Crystal  Space group  Functional  Result
BiTaO4  #2  Boltzmann equation in r²SCAN  wave-like tunneling fraction of the lattice thermal conductivity at 300 K from the Boltzmann transport equation with r2SCAN 31.94 %; ratio of maximum to minimum directional lattice thermal conductivity at 300 K from the Boltzmann transport equation with the r2SCAN functional 1.40; r2SCAN phonon thermal conductivity κph in the direction of poorest heat conduction at 300 K 1.71 W m⁻¹ K⁻¹; mean relative phonon linewidth at 300 K (BTE, r2SCAN) 3.97 %; average κL at 300 K (BTE, r2SCAN) 2.03 W m⁻¹ K⁻¹
MgGa2SiN4  #121  Boltzmann equation in r²SCAN+rVV10  wave-like tunneling fraction of the lattice thermal conductivity at 300 K from the Boltzmann transport equation with r2SCAN 0.15 %; ratio of maximum to minimum directional lattice thermal conductivity at 300 K from the Boltzmann transport equation with the r2SCAN functional 1.11; lattice thermal conductivity along the least conductive direction at 300 K (BTE, r2SCAN) 83.22 W m⁻¹ K⁻¹; mean relative phonon linewidth at 300 K (BTE, r2SCAN) 0.36 %; average κL at 300 K (BTE, r2SCAN) 89.11 W m⁻¹ K⁻¹; direction-averaged lattice thermal conductivity κL for 20 nm grains at 300 K from dispersion-corrected r2SCAN 11.61 W m⁻¹ K⁻¹
K2GeSe3  P-1  Boltzmann equation in r²SCAN+rVV10  wave-like tunneling fraction of the lattice thermal conductivity at 300 K from the Boltzmann transport equation with r2SCAN 21.45 %; ratio of maximum to minimum directional lattice thermal conductivity at 300 K from the Boltzmann transport equation with the r2SCAN functional 1.66; lattice thermal conductivity along the least conductive direction at 300 K (BTE, r2SCAN) 0.50 W m⁻¹ K⁻¹; mean relative phonon linewidth at 300 K (BTE, r2SCAN) 5.22 %; average κL at 300 K (BTE, r2SCAN) 0.66 W m⁻¹ K⁻¹
AgHg2InTe4  #121  Boltzmann equation in r²SCAN  wave-like tunneling fraction of the lattice thermal conductivity at 300 K from the Boltzmann transport equation with r2SCAN 9.00 %; mean relative phonon linewidth at 300 K (BTE, r2SCAN) 6.10 %
monoclinic Dy2O3  #12  Boltzmann equation in r²SCAN  wave-like tunneling fraction of the lattice thermal conductivity at 300 K from the Boltzmann transport equation with r2SCAN 12.21 %; r2SCAN anisotropy ratio (max/min) of the lattice thermal conductivity κL at 300 K 1.33; r2SCAN phonon thermal conductivity κph in the direction of poorest heat conduction at 300 K 3.43 W m⁻¹ K⁻¹; mean fractional phonon linewidth ⟨Γ/ω⟩ at T = 300 K from r²SCAN 3.9 %; average κL at 300 K (BTE, r2SCAN) 3.90 W m⁻¹ K⁻¹
carlfriesite (CaTe3O8)  -  Boltzmann equation in r²SCAN  wave-like tunneling fraction of the lattice thermal conductivity at 300 K from the Boltzmann transport equation with r2SCAN 9.53 %; ratio of maximum to minimum directional lattice thermal conductivity at 300 K from the Boltzmann transport equation with the r2SCAN functional 2.17; lattice thermal conductivity along the least conductive direction at 300 K (BTE, r2SCAN) 2.67 W m⁻¹ K⁻¹; mean relative phonon linewidth at 300 K (BTE, r2SCAN) 1.74 %; average κL (r2SCAN, 300 K) 4.07 W m⁻¹ K⁻¹
Sr2Sc2Sn2O  #139  Boltzmann equation in r²SCAN  wave-like tunneling fraction of the lattice thermal conductivity at 300 K from the Boltzmann transport equation with r2SCAN 3.50 %; mean relative phonon linewidth at 300 K (BTE, r2SCAN) 3.12 %
Cd3ZnSe4  #215  Boltzmann equation in r²SCAN  wave-like tunneling fraction of the lattice thermal conductivity at 300 K from the Boltzmann transport equation with r2SCAN 2.70 %; ratio of maximum to minimum directional lattice thermal conductivity at 300 K from the Boltzmann transport equation with the r2SCAN functional 1.00; lattice thermal conductivity along the least conductive direction at 300 K (BTE, r2SCAN) 5.72 W m⁻¹ K⁻¹; mean relative phonon linewidth at 300 K (BTE, r2SCAN) 2.35 %; average κL (r2SCAN, 300 K) 5.72 W m⁻¹ K⁻¹